Computed values

* gaseous AlBr2I, name: dibromoiodoaluminium: binary-encounter-Bethe (BEB) theory on G0W0 levels//ωB97X-D3(BJ) (remark: not checked against measurements) electron energy at the peak of the ionisation cross section 57 eV
* gaseous InMe2(CH2tBu), name: dimethyl(neopentyl)indium: binary-encounter-Bethe (BEB) theory on G0W0 levels//ωB97X-D3(BJ) (remark: not checked against measurements) electron energy at the peak of the ionisation cross section 72 eV
* gaseous Mg(OH)(acac), name: (acetylacetonato)(hydroxo)magnesium: binary-encounter-Bethe (BEB) theory on Hartree-Fock orbitals with an ωB97M-V threshold (remark: not checked against measurements) electron energy at the peak of the ionisation cross section 84 eV
* gaseous Al(NMe2)2, name: bis(dimethylamido)aluminium: binary-encounter-Bethe (BEB) theory on G0W0 levels//ωB97X-D3(BJ) (remark: not checked against measurements) electron energy at the peak of the ionisation cross section 70 eV
* gaseous SiMe(OEt)2, name: diethoxo(methyl)silicon: binary-encounter-Bethe (BEB) theory on G0W0 levels//ωB97X-D3(BJ) (remark: not checked against measurements) electron energy at the peak of the ionisation cross section 76 eV
* gaseous SbCl2, name: antimony dichloride: binary-encounter-Bethe (BEB) theory on G0W0 levels//ωB97X-D3(BJ) (remark: not checked against measurements) electron energy at the peak of the ionisation cross section 61 eV
* gaseous Sr(C5Me5), name: (pentamethylcyclopentadienyl)strontium: binary-encounter-Bethe (BEB) theory on G0W0 levels//ωB97X-D3(BJ) (remark: not checked against measurements) electron energy at the peak of the ionisation cross section 62 eV
* gaseous AlMe2(dmae), name: (2-dimethylaminoethoxo)dimethylaluminium: binary-encounter-Bethe (BEB) theory on G0W0 levels//ωB97X-D3(BJ) (remark: not checked against measurements) electron energy at the peak of the ionisation cross section 74 eV
* gaseous SnMe2(NH2)2, name: diamidodimethyltin: binary-encounter-Bethe (BEB) theory on G0W0 levels//ωB97X-D3(BJ) (remark: not checked against measurements) electron energy at the peak of the ionisation cross section 70 eV
* gaseous InMe(OAc), name: (acetato)(methyl)indium: binary-encounter-Bethe (BEB) theory on G0W0 levels//ωB97X-D3(BJ) (remark: not checked against measurements) electron energy at the peak of the ionisation cross section 82 eV
* gaseous GeH3(hmds), name: (bis(trimethylsilyl)amino)germane: binary-encounter-Bethe (BEB) theory on G0W0 levels//ωB97X-D3(BJ) (remark: not checked against measurements) electron energy at the peak of the ionisation cross section 68 eV
* gaseous MgI(NH2), name: amidoiodomagnesium: binary-encounter-Bethe (BEB) theory on G0W0 levels//ωB97X-D3(BJ) (remark: not checked against measurements) electron energy at the peak of the ionisation cross section 56 eV
* gaseous HBr, name: hydrogen bromide: binary-encounter-Bethe (BEB) theory on G0W0 levels//ωB97X-D3(BJ) (remark: not checked against measurements) electron energy at the peak of the ionisation cross section 62 eV
* gaseous InMe(NMe3), name: methyl(trimethylamine)indium: binary-encounter-Bethe (BEB) theory on G0W0 levels//ωB97X-D3(BJ) (remark: not checked against measurements) electron energy at the peak of the ionisation cross section 70 eV
* gaseous SiF3(dmp), name: (3-dimethylaminopropyl)trifluorosilane: binary-encounter-Bethe (BEB) theory on G0W0 levels//ωB97X-D3(BJ) (remark: not checked against measurements) electron energy at the peak of the ionisation cross section 87 eV
* gaseous PMe2(SiMe3), name: dimethyl(trimethylsilyl)phosphine: binary-encounter-Bethe (BEB) theory on G0W0 levels//ωB97X-D3(BJ) (remark: not checked against measurements) electron energy at the peak of the ionisation cross section 66 eV
* gaseous InH3(NCMe), name: (acetonitrile)trihydridoindium: binary-encounter-Bethe (BEB) theory on G0W0 levels//ωB97X-D3(BJ) (remark: not checked against measurements) electron energy at the peak of the ionisation cross section 74 eV
* gaseous SnBr3I, name: tribromoiodotin: binary-encounter-Bethe (BEB) theory on G0W0 levels//ωB97X-D3(BJ) (remark: not checked against measurements) electron energy at the peak of the ionisation cross section 58 eV
* gaseous P(SMe)3, name: tris(methanethiolato)phosphine: binary-encounter-Bethe (BEB) theory on Hartree-Fock orbitals with an ωB97M-V threshold (remark: not checked against measurements) electron energy at the peak of the ionisation cross section 65 eV
* gaseous GaCl3(CO), name: carbonyltrichlorogallium: binary-encounter-Bethe (BEB) theory on G0W0 levels//ωB97X-D3(BJ) (remark: not checked against measurements) electron energy at the peak of the ionisation cross section 76 eV
* gaseous AlH(AsH3), name: (arsine)hydridoaluminium: binary-encounter-Bethe (BEB) theory on G0W0 levels//ωB97X-D3(BJ) (remark: not checked against measurements) electron energy at the peak of the ionisation cross section 48 eV
* gaseous Te(NH2)(NHtBu), name: amido(tert-butylamido)tellurium: binary-encounter-Bethe (BEB) theory on Hartree-Fock orbitals with an ωB97M-V threshold (remark: not checked against measurements) electron energy at the peak of the ionisation cross section 71 eV
* gaseous InH2(hmds), name: (bis(trimethylsilyl)amido)dihydridoindium: binary-encounter-Bethe (BEB) theory on G0W0 levels//ωB97X-D3(BJ) (remark: not checked against measurements) electron energy at the peak of the ionisation cross section 70 eV
* gaseous PCl5, name: phosphorus pentachloride: binary-encounter-Bethe (BEB) theory on G0W0 levels//ωB97X-D3(BJ) (remark: not checked against measurements) electron energy at the peak of the ionisation cross section 68 eV
* gaseous GeH2(OMe)2, name: dimethoxygermane: binary-encounter-Bethe (BEB) theory on G0W0 levels//ωB97X-D3(BJ) (remark: not checked against measurements) electron energy at the peak of the ionisation cross section 78 eV
* gaseous AlMeCl2, name: dichloro(methyl)aluminium: binary-encounter-Bethe (BEB) theory on G0W0 levels//ωB97X-D3(BJ) (remark: not checked against measurements) electron energy at the peak of the ionisation cross section 67 eV
* gaseous InMe2I, name: iododimethylindium: binary-encounter-Bethe (BEB) theory on G0W0 levels//ωB97X-D3(BJ) (remark: not checked against measurements) electron energy at the peak of the ionisation cross section 64 eV
* gaseous TeH(NHtBu), name: (tert-butylamido)hydridotellurium: binary-encounter-Bethe (BEB) theory on G0W0 levels//ωB97X-D3(BJ) (remark: not checked against measurements) electron energy at the peak of the ionisation cross section 66 eV
* gaseous TeBr2, name: tellurium dibromide: binary-encounter-Bethe (BEB) theory on G0W0 levels//ωB97X-D3(BJ) (remark: not checked against measurements) electron energy at the peak of the ionisation cross section 56 eV
* gaseous GeF4, name: germanium tetrafluoride: binary-encounter-Bethe (BEB) theory on G0W0 levels//ωB97X-D3(BJ) (remark: not checked against measurements) electron energy at the peak of the ionisation cross section 116 eV
* gaseous AlCl2(hmds), name: (bis(trimethylsilyl)amido)dichloroaluminium: binary-encounter-Bethe (BEB) theory on G0W0 levels//ωB97X-D3(BJ) (remark: not checked against measurements) electron energy at the peak of the ionisation cross section 69 eV
* gaseous SiFClBr, name: bromochlorofluorosilyl radical: binary-encounter-Bethe (BEB) theory on G0W0 levels//ωB97X-D3(BJ) (remark: not checked against measurements) electron energy at the peak of the ionisation cross section 72 eV